Computed values

bare W(110) slab, reaction [C8H18O3P]H* + HfCp(NMe2)3 → [C8H18O3P]Hf(C5H5)(NMe2)2* + HNMe2 (HfCp(NMe2)3 = (cyclopentadienyl)tris(dimethylamido)hafnium) at a full inhibitor layer of octylphosphonic acid (bound by OctPO3H2 → PC8H18O3* + ½ H2; 5.4 per nm²), 1.48 nm² slab cell, gas phase at 10 Pa
functional: transition-state theory on rev-vdW-DF2//r2SCAN+rVV10
remark: not checked against measurements; from a constrained structure, not a true saddle; with estimated vibrations
log10 of the surface reaction rate constant relative to the adsorbed state, k in s⁻¹, T = 250 °C: -88.2

bare amorphous HfO2, reaction Ru(tmm)(CO)3 → RuC7H6O3* (in which its C bonds to the surface's O; Ru(tmm)(CO)3 = tricarbonyl(trimethylenemethane)ruthenium), 1.19 nm² cell
functional: HSE06-D3(BJ)//r2SCAN+rVV10
remark: r2SCAN+rVV10 missed its lab check on barriers; one patch of a glass that a learned potential made; the adsorbed molecule has a nearly broken bond
activation energy from the adsorbed state: 0.42 eV

clean TiN(100) surface, bis(acetylacetonato)dicarbonylruthenium adsorbed, supercell area of 1.78 nm²
functional: r2SCAN+rVV10
remark: the adsorbed molecule has a nearly broken bond
nearest-neighbor distance from the molecule's O to surface Ti: 2.00 angstrom
maximum adsorption-induced Ru–O bond stretching in the molecule: 87 %
q<sub>Bader</sub> of the adsorbed molecule: -1.67 e

rutile SnO<sub>2</sub>(110) with 4.7 nm⁻² terminal OH and 4.7 nm⁻² bridging OH, reaction O-H* + HfCp(NMe2)3 → O-Hf(C5H5)(NMe2)2* + HNMe2 (HfCp(NMe2)3 = (cyclopentadienyl)tris(dimethylamido)hafnium), supercell area of 1.29 nm²
functional: HSE06-D3(BJ)//r2SCAN+rVV10
remark: not checked against measurements; sensitive to the slab's thickness
reaction energy from the separated reactants to the adsorbed products: -1.53 eV
overall reaction energy, separated reactants to separated products: -1.27 eV
reaction energy from the separated reactants to the separated products, with the surface annealed: -1.36 eV
desorption energy E<sub>des</sub> of the gas-phase product: 0.27 eV

Mo(110), with half a layer of O in threefold hollows (2×1), reaction Ru(tmm)(CO)3 → Ru(CO)3* + tmm* (Ru(tmm)(CO)3 = tricarbonyl(trimethylenemethane)ruthenium), 1.12 nm² cell
functional: r2SCAN+rVV10
remark: this method missed its lab check on barriers; crowded by its periodic images
ΔE‡ relative to the separated reactants: -0.57 eV
largest step barrier relative to a minimum on the path: 0.88 eV

bare Cu(111), reaction Ru(tmm)(CO)3 → Ru(tmm)(CO)2* + CO* (Ru(tmm)(CO)3 = tricarbonyl(trimethylenemethane)ruthenium) at a full inhibitor layer of (dimethylamino)dimethyl(octyl)silane (bound by SiMe2(nOct)(NMe2) → SiC12H28N* + ½ H2; 1.3 per nm²), less one molecule per cell,, 1.48 nm² cell
functional: optB88-vdW//r2SCAN+rVV10
remark: not checked against measurements
ΔE‡ relative to the separated reactants: -0.22 eV
activation energy from the adsorbed state: 0.49 eV
ΔE‡ shift of the TS level by the inhibitor (inhibited − uninhibited, best site on each): -0.18 eV
reaction energy from the separated reactants to the adsorbed products: -1.24 eV

bare RuO2(110), tetrakis(dimethylamido)hafnium adsorbed, 1.18 nm² cell
functional: RPBE//r2SCAN+rVV10
remark: not checked against measurements; its electronic state is in doubt; r2SCAN+rVV10's magnetism here may be an artefact
adsorption energy for molecular (undissociated) adsorption, negative if favourable: -0.24 eV

amorphous SiO2 with 4.1 OH per nm², reaction C6H15Si* + H2O → C6H16OSi + H* at a full inhibitor layer of butyl(dimethylamino)dimethylsilane (bound by SiMe2(nBu)(NMe2) + H* → SiC6H15* + C2H7N; 2.1 per nm²), 1.45 nm² cell, gas at 10 Pa
functional: transition-state theory on rev-vdW-DF2//r2SCAN+rVV10
remark: r2SCAN+rVV10 missed its lab check on layers' densities and losses; one patch of a glass that a learned potential made; the slab has a lower form
E<sub>a</sub>,des of the gaseous product at 250 °C (Arrhenius): 0.95 eV
log10 of the desorption rate constant of the gaseous product in s⁻¹ at 250 °C: 9.8

amorphous MoO3 with 4.1 OH per nm² (a model of molybdenum's native oxide), carrying the product of Ru(cymene)(chd) → Ru(cymene)* + chd, reaction Ru(cymene)* + H2 → RuH(cymene)* + H* (with that H on an atom that held the fragment), 1.46 nm² cell
functional: HSE06-D3(BJ)//r2SCAN+rVV10
remark: not checked against measurements; one patch of a glass that a learned potential made; the precursor's own reaction is doubtful
reaction energy from the separated reactants to the adsorbed products: -0.91 eV

bare Ru(0001) slab, reaction Hf(NMe2)4 → Hf(NMe2)3* + NMe2* (Hf(NMe2)4 = tetrakis(dimethylamido)hafnium) at a full inhibitor layer of butyltrihydroxysilane (bound by Si(nBu)(OH)3 → SiC4H11O3* + ½ H2; 5.1 per nm²), less one molecule per cell,, supercell area of 1.57 nm²
functional: optB88-vdW//r2SCAN+rVV10
remark: not checked against measurements; from a constrained structure, not a true saddle; the reference layer relaxed to a lower form
ΔE‡ relative to the separated reactants: 3.49 eV
activation energy from the adsorbed state: 4.32 eV
ΔE‡ shift of the TS level by the inhibitor (inhibited − uninhibited, best site on each): 6.05 eV

a-Al<sub>2</sub>O<sub>3</sub> (7.2 OH/nm²), reaction O-H* + InMe3 → O-InMe2* + CH4 (InMe3 = trimethylindium) at a full inhibitor layer of (dimethylamino)trimethylsilane (bound by SiMe3(NMe2) + H* → SiC3H9* + C2H7N; 2.7 per nm²), supercell area of 1.11 nm²
functional: r2SCAN+rVV10
remark: not checked against measurements; from a constrained structure, not a true saddle; one patch of a glass that a learned potential made; the slab has a lower form
ΔE‡ relative to the separated reactants: 0.26 eV
activation energy from the adsorbed state: 0.96 eV
ΔE‡ shift of the TS level by the inhibitor (inhibited − uninhibited, best site on each): 1.20 eV

model of the native oxide film on cobalt, wurtzite CoO(0001) with bridging OH at a surface density of 5.7 nm⁻², reaction [C4H9O3P]H* + Ru(EtCp)2 → [C4H9O3P]Ru(EtCp)* + EtCpH (Ru(EtCp)2 = bis(ethylcyclopentadienyl)ruthenium) at a full inhibitor layer of butylphosphonic acid (bound by BuPO3H2 → PC4H10O3* + H*; 2.8 per nm²), 1.40 nm² slab cell, gas phase at 10 Pa
functional: transition-state theory on r2SCAN+rVV10
remark: not checked against measurements; an unconfirmed saddle; with estimated vibrations
Arrhenius activation energy of the reaction from the adsorbed state at 250 °C: 2.01 eV
log10 of the pre-exponential factor for the reaction from the adsorbed state in s⁻¹ at 250 °C: 13.3
log10 of the surface reaction rate constant relative to the adsorbed state, k in s⁻¹, T = 250 °C: -6.0
log10 k<sub>r</sub> (reverse reaction, k<sub>r</sub> in s⁻¹) at 250 °C: 6.0
log10 of the one-way (forward) rate per site in s⁻¹ at 250 °C, with no reverse reaction: -11.7

bare Co(0001), reaction [C4H7O]* + Hf(NMe2)4 → NMe2* + [C4H7O]Hf(NMe2)3* (Hf(NMe2)4 = tetrakis(dimethylamido)hafnium) at a full inhibitor layer of butanal (bound by butanal → C4H7O* + ½ H2; 6.1 per nm²), 1.47 nm² cell, gas at 10 Pa
functional: transition-state theory on r2SCAN+rVV10
remark: not checked against measurements; from a constrained structure, not a true saddle; with estimated vibrations
log10 of the pre-exponential factor for the reaction from the adsorbed state in s⁻¹ at 250 °C: 9.9
log10 of the surface reaction rate constant relative to the adsorbed state, k in s⁻¹, T = 250 °C: -55.8

NiSi(010) without adsorbates, in the Pnma convention that takes b as the shortest axis, MoO2Cl2 adsorbed on a full inhibitor layer of butanethiol (bound by BuSH → C4H9S* + H*; 4.4 per nm²), less one molecule per cell,, supercell area of 1.13 nm²
functional: transition-state theory on r2SCAN+rVV10
remark: not checked against measurements; it binds more strongly between the inhibitors; the reference layer relaxed to a lower form; the slab has a lower form; with estimated vibrations
Arrhenius activation energy for molecular desorption (400 °C): 0.54 eV
log10 of the desorption prefactor of the molecularly adsorbed species in s⁻¹ at 400 °C: 16.4
decadic logarithm of the molecular desorption rate constant in s⁻¹ at 250 °C: 11.2
decadic logarithm of the molecular desorption rate constant in s⁻¹ at 400 °C: 12.4
decadic logarithm of the molecular desorption rate constant in s⁻¹ at 550 °C: 13.1

a-WO<sub>3</sub> with 4.1 OH/nm² (W native oxide model), reaction C5H13O3Si* + H* → C5H14O3Si at a full inhibitor layer of trimethoxy(propyl)silane (bound by Si(nPr)(OMe)3 + H* → SiC5H13O2* + CH4O; 2.0 per nm²), supercell area of 1.46 nm²
functional: ωB97M-V//r2SCAN+rVV10
remark: r2SCAN+rVV10 missed its lab check on layers' densities and losses; one patch of a glass that a learned potential made; other bonds change too; the reference surface relaxed to a lower form
reaction energy after desorption of the gaseous product: 2.70 eV
desorption energy E<sub>des</sub> of the gas-phase product: 1.92 eV

hydroxylated m-ZrO<sub>2</sub>(-111) with 4.5 × 10¹⁴ bridging OH/cm², reaction Ru(cymene)(chd) → Ru(cymene)* + chd (Ru(cymene)(chd) = (1,3-cyclohexadiene)(p-cymene)ruthenium), 1.33 nm² slab cell, gas phase at 10 Pa
functional: transition-state theory on r2SCAN+rVV10
remark: this method missed its lab check on sticking probabilities; a higher saddle may lie on the way; a lower path may exist; an approximate top, which may be no true saddle; crowded by its periodic images; other bonds change too
Arrhenius activation energy of the reaction from the adsorbed state at 250 °C: 2.48 eV
log10 of the pre-exponential factor for the reaction from the adsorbed state in s⁻¹ at 250 °C: 14.3
log10 of the surface reaction rate constant relative to the adsorbed state, k in s⁻¹, T = 250 °C: -9.6
log10 k<sub>r</sub> (reverse reaction, k<sub>r</sub> in s⁻¹) at 250 °C: 2.8
log10 of the fraction of impinging molecules that react at 250 °C: -17.9